Simulation summary

Compound & System & Method & Remark & Result \\
\hline
Si₂H₆ on Si-terminated tetragonal WSi₂(112) with 16.9 preadsorbed F atoms per nm² & A = 1.24 nm² & rev-vdW-DF2 & this method missed its lab check on clean surfaces; the surface itself rearranges; the layer rearranges into a lower form than its reference; the layer has a lower arrangement that the search missed; may include a further rebuilding of the surface & adsorbate binding energy (negative = attractive) -0.33 eV; weakening of adsorption relative to the clean surface (positive if weaker) 0.06 eV \\
α-cristobalite SiO2(101) with 4.9 single silanols per nm² & band of the bend of OH bonded to Si (the higher in wavenumber of 2 such; one mode per cell) at the reacting site before the step Hf-O-H* + AlMe3 → Hf-O-AlMe2* + CH4 (earlier: HfCl4 binds at O-H and loses Cl as HCl, then H2O replaces the grafted group's Cl with OH, releasing HCl (three times)), 1.6 nm² cell & rev-vdW-DF2 & such values missed their lab check in r2SCAN+rVV10 & harmonic normal-mode frequency 1074 cm-1 \\